Calculated properties

HSE06 on r2SCAN geometries gives a Zn atom (bonded to 4 O at 1.89 to 1.99 Å) in glassy InGaZnO4 (defect-free, quenched sample 6) (remark: such values missed their lab check; a learned potential made the glass) a C_Q(⁶⁷Zn) of -18.8 MHz.